bare diamond(100), with symmetric dimers (2×1), surface C atom (bonded to 3 C, and to C of the adsorbate; 0.1 Å above the adsorbate-free surface's top heavy atom; one of 3 alike) beside intact adsorbed acetylacetone (enol), coverage 0.99 per nm² by HSE06 ΔSCF on r²SCAN+rVV10 geometries (remark: at best metastable, as a reacted form is lower) => C 1s BE (vs. E_vac of the adsorbate-free surface, one-point calibration to experiment) 290.50 eV, E_B(C 1s) − E_B(substrate C 1s) -0.50 eV
Sn on B's site beside O on N's site in free-standing monolayer h-BN by rev-vdW-DF2 (remark: the conduction band edge is a weakly bound state; such values missed their lab check) => (0/-) CTL below the CBM 0.08 eV
bilayer of GaSe-type GaInS2 (S-In-Ga-S from the bottom) on SnSe2 sliding from AbC AccA to AbC BaaB stacking, anion positions in capital letters, lowest plane first, strained to remove the lattice mismatch by HSE06-D3(BJ) on r²SCAN+rVV10 geometries (remark: not checked against measurements) => shift in the vacuum electrostatic potential step, Δ(V_above − V_below) -15.7 mV, switchable P_2D (half the absolute change in vertical dipole per area) 0.070 pC/m
uncharged 180° domain wall in an NbOI2-type monolayer of NbOClBr (Cl and Br on alternate bridges, with the metals paired across Cl), started within a pair of chains, two walls per 4 cells by r²SCAN+rVV10 (remark: not checked against measurements; the wall may be at a saddle, and functionals differ widely) => domain wall energy (negative if stripe domains are favored) 1.20 meV/Å, domain wall thickness from the maximum gradient between adjacent rows 3.1 Å, ratio of the peak polar displacement between domain walls to that of the monodomain layer 0.99
the reaction Hf(MeCp)* → Hf(cyclo[C(CH2)CHCHCHCH])* + H* on Si-terminated HfSi(210) (axes b < c < a) by optB88-vdW//rev-vdW-DF2 (remark: the same calculation in rev-vdW-DF2 missed its lab check; the barrier may be too low, as DFT didn't follow the whole path) => transition-state energy relative to the adsorbed reactant 0.77 eV
wurtzite AlN (P63mc), W on Al's site, net spin 4 μB at charge -1 and 5 μB at charge -2 by DD-r²SCAN (remark: the carrier changes its orbital on the way; such barriers missed their lab check, and real ones can be far lower) => electron capture barrier E_b (classical, CCD, initial charge state q = -1) 0.00 eV, Marcus activation energy for electron capture by the defect in charge state -1 0.00 eV
Ir(111)-(2×2)-O (fcc hollow, 1/4 ML), band of the bend of CH bonded to two C and Ru (the 5th highest in wavenumber of 6 such; 2 modes per cell) at the reacting site after the step RuCp2 → Ru(C5H5)* + C5H5*, supercell cross-section 1.0 nm² by r²SCAN+rVV10 (remark: such values missed their lab check in r2SCAN+rVV10; the product may have lower forms) => intensity-weighted band centre (harmonic) 907 cm⁻¹, harmonic wavenumber with deuterium substituted for hydrogen 724 cm⁻¹
RhCl(CO)2(ad) → RhCl(CO)(ad) + CO(ad) on RhSi(011) (MnP prototype, axis lengths b < a < c, Si-terminated) with Si precoverage 12.6 nm⁻², cell cross-section 1.58 nm^2 by optB88-vdW//rev-vdW-DF2 (remark: the same calculation in rev-vdW-DF2 missed its lab check on clean surfaces' barriers; the search may have missed a lower arrangement of the layer; only an estimate, as no saddle converged) => apparent activation barrier, referenced to the gas-phase reactant -2.06 eV, transition-state destabilization relative to the clean surface, both energies referenced to the gas (positive = less stable) 0.99 eV